DFT results

GGA-PBEsol run on SnSi4C2Ge3 in Cm, #8, bismuth substitutional on silicon (Bi_Si) (next to 2 C), 1 in 12 finished: substitution energy = 1.27 eV